First-principles data

formula & space group & system & theory & remark & result \\
\hline
calcium palladium nitride (Ca$_{4}$Pd$_{2}$N) & I4/mmm, No. 139 & O$_\text{i}$[0] defect, 35-atom host supercell & DFT (LDA) & - & density of states within about 0.4 eV of the Fermi level 0.318 states/eV per atom \\
Mg-Cu-Ga compound Mg$_{2}$Cu$_{5}$Ga$_{4}$ & Fmmm, No. 69 & Va$_\text{Cu}$[0] defect (site 3 of 3), 33-atom host supercell & DFT-PBEsol & - & density of states within about 0.4 eV of the Fermi level 0.287 states/eV per atom \\
BaRhPtIn2 & P4/nmm & neutral Rh vacancy, 30-atom cell & r2SCAN+SOC & - & density of states within about 0.4 eV of the Fermi level 0.503 states/eV per atom \\
calcium yttrium selenide (Ca$_{4}$YSe$_{5}$) & I4/m, No. 87 & - & DFT-PBEsol & - & density of states within about 0.4 eV of the Fermi level 0.234 states/eV per atom \\
Ge1 N1 Sr2 Zn1 & P$\bar{1}$, No. 2 & Va$_\text{Zn}$[0] defect, 30-atom host supercell & DFT (r2SCAN) & - & density of states within about 0.4 eV of the Fermi level 0.178 states/eV per atom \\
In2 P1 Sb1 & P$\bar{3}$m1, No. 164 & Va$_\text{Sb}$[0] defect (site 1 of 2), 36-atom host supercell & r2SCAN+SOC & - & density of states within about 0.4 eV of the Fermi level 0.357 states/eV per atom \\
Ge1 Si3 W2 & P2$_{1}$/m, No. 11 & Al$_\text{Ge}$ defect, substitution level 1/4 & optB88-vdW & - & density of states within about 0.4 eV of the Fermi level 0.213 states/eV per atom \\
Pd5Cu5B2 & F-43m & neutral Pd vacancy (14-fold site), 24-atom cell & hybrid DFT (HSE06) & - & density of states within about 0.4 eV of the Fermi level 0.227 states/eV per atom \\
Ir3S8 & R-3 & - & DFT-PBEsol & - & density of states within about 0.4 eV of the Fermi level 0.270 states/eV per atom \\
rubidium ozonide & P2$_{1}$/c, No. 14 & - & EV93 & - & density of states within about 0.4 eV of the Fermi level 0.643 states/eV per atom \\
Np-Pt-In compound Np$_{2}$Pt$_{2}$In & P4/mbm, No. 127 & - & DFT-PBEsol & not the ground state & density of states within about 0.4 eV of the Fermi level 2.725 states/eV per atom; spin polarisation near the Fermi level 77.17 %; largest spin moment on one atom 3.290 μB \\
Ge2 Mo1 Si2 W1 & P4/mmm, No. 123 & Va$_\text{Mo}$[0] defect, 24-atom host supercell & DFT-PBEsol & - & density of states within about 0.4 eV of the Fermi level 0.244 states/eV per atom \\
TiNi2Al & Fm-3m & - & MS-B86bl & - & density of states within about 0.4 eV of the Fermi level 0.738 states/eV per atom \\
C6 Si4 Ta1 Ti1 & P3m1, No. 156 & - & DFT (r2SCAN) & - & density of states within about 0.4 eV of the Fermi level 0.167 states/eV per atom \\
Ti3InS6 & P-3m1 & P substituting for S (site 1 of 3), 1 in 18 & r2SCAN+rVV10 & - & density of states within about 0.4 eV of the Fermi level 0.319 states/eV per atom \\
manganese iron germanide (Mn$_{3}$Fe$_{2}$Ge$_{3}$) & P6$_{3}$/mcm, No. 193 & Os$_\text{Fe}$ defect, substitution level 1/8 & DFT (LDA) & - & density of states within about 0.4 eV of the Fermi level 0.817 states/eV per atom; spin polarisation near the Fermi level -49.77 %; net spin moment of the cell 48.85 μB; largest spin moment on one atom 3.138 μB \\
Hf-Co compound HfCo$_{2}$ & Fd$\bar{3}$m, No. 227 & Co$_\text{Hf}$[0] defect, 24-atom host supercell & DFT-PBEsol & - & density of states within about 0.4 eV of the Fermi level 1.350 states/eV per atom; spin polarisation near the Fermi level -31.35 %; net spin moment of the cell 9.927 μB; largest spin moment on one atom 0.973 μB \\
Ru-Co-Pt-Al compound RuCo$_{2}$PtAl$_{4}$ & C2/m, No. 12 & Ni$_\text{Co}$ defect, substitution level 1/8 & hybrid DFT (HSE06) & - & density of states within about 0.4 eV of the Fermi level 0.197 states/eV per atom \\
cubic BaFeO3 & Pm-3m & - & DFT (r2SCAN) & - & density of states within about 0.4 eV of the Fermi level 0.159 states/eV per atom; largest spin moment on one atom 3.404 μB \\
La1 Ni1 Rh1 Sb1 Sn1 & P4/nmm, No. 129 & - & DFT (r2SCAN) & - & density of states within about 0.4 eV of the Fermi level 0.562 states/eV per atom \\
yttrium bismuth sulfide (Y$_{3}$Bi$_{2}$S) & P$\bar{3}$m1, No. 164 & Mo$_\text{Bi}$ defect, substitution level 1/8 & AM05 & - & density of states within about 0.4 eV of the Fermi level 0.431 states/eV per atom \\
Sr2Pd4Zn3Al & P-4m2 & neutral Zn vacancy (4-fold site), 30-atom cell & DFT (r2SCAN) & - & density of states within about 0.4 eV of the Fermi level 0.351 states/eV per atom \\
Ca2Pt3CuAl4 & C222 & Ga substituting for Al (site 1 of 3), 1 in 12 & HISS & - & density of states within about 0.4 eV of the Fermi level 0.344 states/eV per atom \\
titanium manganese selenide (Ti$_{4}$MnSe$_{8}$) & R$\bar{3}$m, No. 166 & Sn$_\text{Ti}$ defect (site 2 of 2), substitution level 1/16 & DFT (LDA) & doubtful & density of states within about 0.4 eV of the Fermi level 0.513 states/eV per atom; spin polarisation near the Fermi level -5.63 %; net spin moment of the cell 16.65 μB \\
Hf5Ru6Sn & Immm & Sc substituting for Hf (site 2 of 3), 10% Sc & DFT-PBEsol & - & density of states within about 0.4 eV of the Fermi level 0.207 states/eV per atom \\
Ir-Rh-Al compound Ir$_{2}$RhAl$_{3}$ & P4/mmm, No. 123 & Al$_\text{Ir}$[0] defect, 24-atom host supercell & r2SCAN+SOC & - & density of states within about 0.4 eV of the Fermi level 0.304 states/eV per atom \\
Mg-In-Bi compound Mg$_{14}$InBi & P4/mmm, No. 123 & In$_\text{Mg}$[0] defect (site 3 of 5), 32-atom host supercell & DFT-PBEsol & - & density of states within about 0.4 eV of the Fermi level 0.417 states/eV per atom \\
barium scandium tantalum oxide (Ba$_{3}$ScTa$_{2}$O$_{9}$) & P$\bar{3}$m1, No. 164 & N$_\text{O}$ defect (next to 2 Ta), substitution level 1/18 & vdW-DF2 & - & density of states within about 0.4 eV of the Fermi level 0.175 states/eV per atom \\
Zr$_{3}$AlC$_{2}$ MAX phase & - & Mg$_\text{Al}$ defect, substitution level 1/6 & DFT (r2SCAN) & - & density of states within about 0.4 eV of the Fermi level 0.336 states/eV per atom \\
KAu3Sn3 & Pmmn & - & HSE12s & - & density of states within about 0.4 eV of the Fermi level 0.298 states/eV per atom \\
hafnium titanium carbide (Hf$_{2}$TiC$_{3}$) & P$\bar{3}$m1, No. 164 & Hf$_\text{Ti}$[0] defect, 48-atom host supercell & DFT (r2SCAN) & - & density of states within about 0.4 eV of the Fermi level 0.137 states/eV per atom \\
Hf-Ta-Rh-Zn compound Hf$_{2}$TaRh$_{3}$Zn$_{6}$ & Cmm2, No. 35 & - & r2SCAN+SOC & - & density of states within about 0.4 eV of the Fermi level 0.488 states/eV per atom; energy of mixing from TaRhZn2 and HfRhZn2 in the P4mm structure 10.20 meV/atom \\